Within LAK on r2SCAN geometries, an O atom (bonded to 1 In, 1 Ga and 1 Zn; to 1 In, 1 Ga and 2 Zn without the defect; 2.10 Å from the defect) at an O vacancy with one H 3.8 Å away (charge -1; as H on metal; the missing O was bonded to 1 In, 1 Ga and 2 Zn; the metals nearest to the vacant site are Zn at 1.6 Å, In at 1.6 Å, Zn at 2.1 Å, Zn at 2.4 Å and Ga at 2.9 Å) in amorphous In-Ga-Zn-O (In:Ga:Zn = 1:1:4) (remark: such values missed their lab check; a learned potential made the glass; it may ionize in a larger cell; metals trap two of the electrons, and in HSE06 such forms are almost never as stable as charge +1) is found to have a quadrupole coupling C_Q of ¹⁷O of 3.24 MHz.